Calculations on Mg on Si's site next to Ti on Si's site in 4H-SiC (P63mc) (in its lowest form at each charge) with DD-r2SCAN (remark: the spin is unsure; not checked against measurements) yield a relaxation volume in charge state 0 of 12.8 Å³, a slope of the defect formation energy versus biaxial strain in the (001) plane (tensile positive) for charge state 0 of -346 meV/%, a strain sensitivity of the defect formation energy under [100] uniaxial tensile stress, signed minimum over orientations (q = 0) of -157 meV/% and a highest slope of formation energy vs. tensile strain among defect orientations, uniaxial stress along [100], charge 0 of -117 meV/%.

With r2SCAN, we obtain for O on Sb's site in zinc-blende GaSb (F-43m) (charge +1, C3v symmetry, local vibrational mode: the 2nd highest of 3) a harmonic ¹⁶O → ¹⁸O isotope shift for the defect O atom of -9.6 cm^-1.

With ωB97M-V//r2SCAN+rVV10 with a CCSD(T) cluster correction, we obtain for the reaction Ga(CH3)3(g) + H* → Ga(CH3)2* + CH4(g) (exchange with a surface group; the two bonds swap partners) at a surface Si atom on Si(111) surface with H termination (lateral cell area of 1.15 nm²) (remark: not checked against measurements) a ΔE$_{ads}$ before reaction (negative if bound) of -0.42 eV, an E(separated products) − E(separated reactants) of -0.93 eV, a reaction energy ΔE, separated reactants → adsorbed products (before desorption) of -1.08 eV and a desorption energy of the gaseous product of 0.16 eV.

With HSE06, we obtain for a complex of Ga substituting for Si and H at an interstitial site in zincblende Si$_{0.5}$Ge$_{0.5}$ (an ordered alloy, charge -1, spin 1/2, about Cs symmetry, nucleus: Ge with 4 Si at 2.39 to 2.40 Å, 5.81 Å from the atom with the most spin) (remark: this charge is never the stable one; probably depends on the cell's size; the isotropic part lacks core polarization) a smallest-magnitude principal value of the ⁷³Ge hyperfine tensor of -18.0 MHz, an intermediate-magnitude principal value of the ⁷³Ge hyperfine tensor of -18.1 MHz and a ⁷³Ge A-tensor eigenvalue of largest magnitude of -18.7 MHz.

With rev-vdW-DF2//r2SCAN+rVV10, we obtain for the etch step *AlCl2 + Cl2(g) → *AlCl2-Cl + Cl (on 1 Al and 1 N), where Cl is shared with Al (Cl2 splitting its Cl-Cl bond; once the site has reacted with 2 Cl2) on clean AlN(10$\bar{1}$0) slab (A = 0.93 nm² per surface cell) (remark: not checked against measurements; other bonds change too; the product is barely a minimum; the product isn't quite the equation's) an energy change from the separated reactants to the product of -2.95 eV.

Calculations on an ordered monolayer of the carboxylic acid C13H10O2 (R-COOH → RCOO* + H*, R = biphenyl-4-yl, H* on a surface anion) on adsorbate-free GaN(10$\bar{1}$0) (2.43 molecules/nm², 2 per cell) with rev-vdW-DF2 yield a ⟨N$_{bonds}$⟩ (molecule–surface) of 2 per molecule and a mean molecule–substrate oxygen–gallium bond distance of 1.99 Å.

With HSE06 on r2SCAN geometries, we obtain for an O atom (bonded to 2 In and 2 Ga; 2.61 Å from the defect) at an O vacancy (charge 0; the missing O was bonded to 3 In; nearest metals In at 1.7 Å, In at 2.1 Å, In at 2.5 Å, In at 3.1 Å and In at 3.1 Å) in amorphous oxide with a metal composition of In:Ga:Zn = 4:1:1 (remark: such values missed their lab check; a learned potential made the glass; it may ionize in a larger cell) a nuclear quadrupole coupling constant C_Q of ¹⁷O of -3.74 MHz.

Calculations on the gas-phase reaction Mo(MeCp)(CO)(NO) + C6H5OH → MoH(OC6H5)(MeCp)(CO)(NO) (second reactant: a molecular model of a phenolic hydroxyl; surface modeled: an oxidised carbon mask, or a resist) with PW6B95-D3(BJ)//ωB97X-D3(BJ) (remark: not checked against measurements; the path may end in a higher isomer of the product) yield a reaction enthalpy ΔH$_r$ (298 K) of -102.9 kJ mol⁻¹.

Calculations on Sc substituting for Hf in ordered Hf$_{0.5}$Zr$_{0.5}$O$_2$ (Pc, #7) (μ$_{tot}$(q = +1) = 2 μB, μ$_{tot}$(q = 0) = 1 μB) with HISS (remark: the same atoms are lower as another defect; the host also self-traps holes; such values missed their lab check) yield a Franck-Condon photoionization energy for hole release from charge +1 of 2.46 eV.

With harmonic transition-state theory on r2SCAN+rVV10//rev-vdW-DF2, we obtain for the reaction Rh(acac)(cod)* + O* → Rh(CH3C(O)CHC(CH2)O)(cod)* + OH* on Rh(211) (acac: acetylacetonate, cod: 1,5-cyclooctadiene) (remark: the same calculation in rev-vdW-DF2 missed its lab check on barriers; the barrier may be too low, as DFT didn't follow the whole path; the barrier may be far too high, as the path may not begin at the reactant's lowest pose; the slab's lower magnetic state isn't used) a lg(k$_f$/s⁻¹) at 200 °C, site-normalised, unit coverages of 1.8, a lg(k$_f$/s⁻¹) at 300 °C, site-normalised, unit coverages of 3.7, a lg(k$_f$/s⁻¹) at 400 °C, site-normalised, unit coverages of 5.0 and a log10 of the reverse rate constant in s⁻¹ at 300 °C, per site at unit coverages of -2.3.

Calculations on a complex of Ca substituting for Ga and Li at an interstitial site in β-gallia (C2/m, #12) (charge +1, spin 1/2, on the Ga site with 6 O at a mean 2.00 Å, about C1 symmetry, nucleus: O with 2 Ga at 1.91 to 2.07 Å and 1 Ca at 2.31 Å, with the most spin) with HSE06 yield a principal component of A(¹⁷O) with the smallest absolute value of 69.1 MHz, an oxygen-17 hyperfine interaction tensor eigenvalue with the middle absolute value of 72.1 MHz, a ¹⁷O HFC principal value A$_{ii}$ (greatest in magnitude) of -309 MHz and a core-polarization contribution to the ¹⁷O isotropic hyperfine coupling constant of 107 MHz.

With LDA, we obtain for vacancy-compensated monoclinic P21/c HfO$_2$ (6.25 cation% La, 1.56% of O sites vacant) with the dopants in successively filled adjacent cation layers perpendicular to [010] of the polar phase (no applied stress or strain, modeled with a Hf$_{30}$La$_2$O$_{63}$ cell) (remark: not checked against measurements) an average high-frequency dielectric constant ε$_∞$ of 4.99.

Calculations on interstitial Ni in borosilicate glass at 4 B : 15 Si (net charge 0, mean of the cells) with DD-PBE0 on r2SCAN geometries (remark: not checked against measurements; the glass is a bond-switching model; an electronic state is unsure) yield an energy barrier to migrate 10 Å from the most stable site of 1.10 eV.

Calculations on a Ga atom (with a share of the trapped electrons; neighbours O at 1.84, 1.91 and 2.28 Å; nearest metal Zn at 2.36 Å; 3.2 Å from the defect) at interstitial H (charge -1; as a hydroxyl; nearest metals Ga at 2.4 Å, Zn at 2.5 Å, Zn at 2.6 Å, Zn at 2.6 Å and Ga at 2.7 Å) in amorphous Ga-Zn mixed oxide with a molar Ga-to-Zn ratio of 2:1 with r2SCAN (remark: such values missed their lab check; a learned potential made the glass; metals trap two of the electrons; includes a lasting rearrangement of the glass) yield a ⁷¹Ga NMR quadrupolar coupling parameter C_Q of 42.8 MHz and a η$_Q$ of 0.83.

With r2SCAN, we obtain for substitutional copper (Cu_In) near the interface in an amorphous HfO$_2$-on-In$_3$GaZn$_2$O$_8$ stack, both layers amorphous (0.6 Å into the amorphous In3GaZn2O8 from interface 2, at a site bonded to 6 O, Fermi level at the VBM of amorphous In3GaZn2O8, against fcc Cu and tetragonal In) (remark: one site in one model; not converged with the cell's size; not checked against measurements) an E^f (q = 0) of 3.68 eV.

With HSE06, we obtain for Co on Ti's site in rutile TiO2 (P42/mnm) (charge -1, spin 2, about D2h symmetry, nucleus: O with 2 Ti at 1.90 Å and 1 Co at 2.01 Å, 2.01 Å from the atom with the most spin, mean of 4 alike) (remark: the ground state is unsure) a PAW-sphere p spin population of the atom of 0.089 electrons.

Calculations on an O atom (bonded to 2 In and 1 Ga; 2.05 Å from the defect) at interstitial H (charge -1; as a hydroxyl; nearest metals Zn at 2.4 Å, Zn at 2.4 Å, Ga at 2.8 Å, In at 2.9 Å and Ga at 3.0 Å) in amorphous oxide with a metal composition of In:Ga:Zn = 2:1:1 with r2SCAN (remark: such values missed their lab check; a learned potential made the glass; it may ionize in a larger cell; metals trap two of the electrons, and in HSE06 such forms are almost never as stable as charge +1) yield a nuclear quadrupole coupling constant C_Q of ¹⁷O of 3.71 MHz and a η$_Q$ of 0.20.

With HSE06 on r2SCAN geometries, we obtain for the recoil ejection of Mo from the surface of monolayer of MoS2, with one top S in 16 missing (Mo atom 1.55 Å below the topmost atom, with 6 Mo-S bonds to the surface, recoil along the outward surface normal, 1.40 nm² cell, 0 K) (remark: not checked against measurements) a frozen-geometry removal energy E$_{rem}$ of neutral Mo of 13.77 eV.

With HSE06, we obtain for Ga,Sc-codoped polar orthorhombic (Pca2_1) Hf$_{0.5}$Zr$_{0.5}$O$_2$ with Ga on 3.12% and Sc on 3.12% of the cation sites and compensating vacancies on 1.56% of the O sites (zero pressure, one Hf$_{15}$Zr$_{15}$GaScO$_{63}$ SQS) (remark: not checked against measurements) an a of 5.247 Å, a b lattice parameter of 5.039 Å and a lattice constant c of 5.074 Å.

Calculations on the reaction 3 WOF4(g) + 3/2 CH3CH(CH3)OH(g) → W(s) + 2 WF6(g) + 9/2 CO(g) + 6 H2(g) with rev-vdW-DF2 (remark: this method missed its lab check, putting depositions too far uphill) yield a reaction energy (electronic) of 9.90 eV, a Gibbs free energy of reaction at 200 °C and 1 bar partial pressure of each gas of 3.56 eV, a Gibbs free energy of reaction at 300 °C and 1 bar partial pressure of each gas of 2.53 eV and a Gibbs free energy of reaction at 400 °C and 1 bar partial pressure of each gas of 1.49 eV.

Calculations on the reaction AlH3(N(CH3)3)* → AlH3* + N(CH3)3* on Al/Sc-terminated Al3Sc(111) precovered with 5.2 I per nm² (lateral cell area: 1.16 nm²) with harmonic transition-state theory on RPBE//rev-vdW-DF2 (remark: the layer rearranges into a higher form than its reference, and a lower one may exist; no saddle was found on the path; may be too fast, as any rise to the separated fragments isn't counted; the reactant is unbound in this method, so this means little) yield a base-10 logarithm of the forward reaction rate constant in s⁻¹ at 200 °C of 7.7, a base-10 logarithm of the forward reaction rate constant in s⁻¹ at 300 °C of 8.9 and a base-10 logarithm of the forward reaction rate constant in s⁻¹ at 400 °C of 9.8.

Calculations on the surface step Mo(CH$_3$NCH$_2$)* → Mo* + CH$_3$NCH$_2$* on the Si-terminated (110) facet of Mo$_3$Si at 17.7 Si/nm² precoverage (lateral cell area: 1.35 nm²) with r2SCAN+rVV10//rev-vdW-DF2 (remark: the same calculation in rev-vdW-DF2 missed its lab check on clean surfaces' barriers; the barrier may be too high, as the path starts above the reactants' lowest state; the search may have missed a lower arrangement of the layer; only an estimate, as no saddle converged) yield an E$_{TS}$(covered) − E$_{TS}$(clean), both relative to the gas phase of -0.26 eV.

With RPBE ΔSCF on r2SCAN+rVV10 geometries, we obtain for a surface Ni atom (bonded to 4 Si, and to S of the adsorbate; 0.2 Å above the adsorbate-free surface's top heavy atom) beside intact adsorbed SO2 on clean NiSi(010) (Pnma setting, b the shortest axis) (θ = 0.89 nm⁻²) (remark: its lab check passed, but had no case like this; the thin slab distorts; the surface is metastable, as it has a lower form) a Ni 2p3/2 binding energy shift relative to the substrate peak of -0.56 eV.

Calculations on an O atom (bonded to 1 H at 0.97 Å, 2 Al at 1.90 to 1.92 Å and 1 Zn at 2.22 Å; bonded to the added H; 0.4 Å into the amorphous Al2O3 from the interface) at N on O's site with added H (charge +5; spin moment 1 μB; 1.1 Å into the amorphous InGaZn4O7 from the interface) in a stack of amorphous Al2O3 on amorphous InGaZn4O7 with PBEsol ΔSCF on HSE06 geometries (remark: atoms' shifts narrowly missed their lab check; one small model of the interface; includes a wider rearrangement of the stack; atoms move off their sites) yield an O 1s binding energy shift due to initial-state effects, relative to the line averaged over the interior of the amorphous Al$_2$O$_3$ before the defect is introduced of 2.34 eV and an O 1s binding energy shift arising from final-state effects, relative to the average line inside the amorphous Al$_2$O$_3$ in the absence of the defect of 0.05 eV.